Computed values

Calculations on Al2AgNi (space group Fm-3m, cubic) with DFT (PBEsol) yield an elastic-constant Debye temperature TD of 353.5 K.
Calculations on Cu2LaP2 (space group P-3m1, trigonal) with LDA+SOC (remark: doubtful: it includes the strain energy of another functional's geometry) yield a ΔHf of -0.71 eV per atom.